{"compound": "KMgSbCl6", "space_group": "P312", "method": "HISS", "calculated smallest valence-to-conduction band gap at the same k-point [eV]": 4.729}
{"compound": "orthorhombic Ag3Sr5", "space_group": "Fmmm", "system": "neutral Sr vacancy (V_Sr) (4-fold site), 32-atom supercell, Sr-rich conditions", "method": "SevenNet-0 (machine-learned potential)", "defect formation enthalpy ΔH_f [eV]": 0.4}
{"compound": "orthorhombic Ru2ScLiO6", "space_group": "Pmc2_1", "method": "r2SCAN", "mean atomic volume [Å³ per atom]": 10}
{"compound": "monoclinic Al4InP2As3", "space_group": "Cm", "system": "neutral As vacancy (V_As) (site 3 of 3), supercell size: 30 atoms", "method": "r2SCAN", "mean outward relaxation of the nearest neighbours around the defect [angstrom]": -0.158, "largest host-atom relaxation distance [angstrom]": 0.627}
{"compound": "trigonal BeBaPH", "space_group": "P3m1", "method": "SevenNet-l3i5 (machine-learned potential)", "single-crystal elastic constant C44 [GPa]": 37.38, "ν_H": 0.304, "v_L (polycrystal) [km/s]": 5.096, "shear sound speed (polycrystalline) [km/s]": 2.704, "elastic-constant Debye temperature T_D [K]": 345.6}
{"compound": "NbRh3Co3Al", "space_group": "Amm2", "method": "SOGGA11", "calculated band gap E_g [eV]": 0.0}
{"compound": "monoclinic TlThTe2Br", "space_group": "P2_1/m", "system": "(110) slab, film 8.0 angstroms in thickness", "method": "PBEsol", "specific surface energy [J m-2]": 0.4}
{"compound": "NiAs-type CuSn", "system": "substitutional Ni on the Cu site (Ni_Cu), sublattice concentration 1/16", "method": "r2SCAN", "electronic density of states near the Fermi level (within about 0.4 eV) [states/eV per atom]": 0.286}
{"compound": "epsilon-tantalum nitride", "space_group": "P-62m", "system": "substitutional Ir on the Ta site (Ir_Ta) (6-fold site), sublattice concentration 1/18", "method": "PBEsol", "electronic density of states near the Fermi level (within about 0.4 eV) [states/eV per atom]": 0.141}
{"compound": "monoclinic Zn2SiF8", "space_group": "C2/m", "system": "(001) slab, film 8.5 angstroms in thickness", "method": "HSE06", "mean nearest-neighbour distance [angstrom]": 1.783, "height difference between the highest and lowest nuclei in the film [angstrom]": 6.758, "shortest interatomic contact [angstrom]": 1.684}
{"compound": "orthorhombic AgBa2O3", "space_group": "Immm", "system": "substitutional Cl on the O site (Cl_O) (next to 2 Ag), sublattice concentration 1/15", "method": "HSE06", "remark": "doubtful: the cells may differ in a second way, such as a distortion that only some of them made, so their differences needn't come from the stated change", "electronic density of states near the Fermi level (within about 0.4 eV) [states/eV per atom]": 0.000}
{"compound": "SrIrCoSi2", "space_group": "I-4m2", "system": "Mn substituting for Co, 1 in 5", "method": "LDA", "remark": "doubtful: it includes the strain energy of another functional's geometry", "energy of substitution [eV]": 0.8}